Calculated properties

An H atom (neighbours Ga at 1.62 Å (which has 4 O), Ga at 1.80 Å (3 O); nearest O at 2.52 and 2.63 Å) at an O vacancy holding one H (charge 0; as H on metal; the missing O was bonded to 3 Ga and 1 Zn; nearest metals Ga at 1.6 Å, Ga at 1.9 Å, Ga at 2.0 Å, Zn at 2.6 Å and Ga at 3.5 Å) in amorphous gallium-zinc oxide (5:1 Ga:Zn) was studied in r2SCAN (remark: not checked against measurements; a learned potential made the glass; this form is never the stable one in HSE06), where its one-third of the trace of the ¹H hyperfine tensor equals 123 MHz, its ¹H HFCC (smallest-magnitude principal component) equals 115 MHz, its intermediate-magnitude principal value of the ¹H hyperfine tensor equals 118 MHz and its principal hyperfine parameter A_ii of ¹H (largest in magnitude) equals 138 MHz.
Interstitial H (charge -1) in amorphous indium-zinc oxide (1:3 In:Zn) was studied in r2SCAN (remark: not checked against measurements; a learned potential made the glass; with the core hole its sign may differ; some sites may ionize in a larger cell; some sites aren't minima in HSE06; some sites include a lasting rearrangement of the glass; most sites probably have a lower form), where its 1σ of ΔE_B(O 1s, initial state) over 28 sites, each averaged over O within 4 Å of the defect, referenced to those atoms without the defect equals 0.07 eV.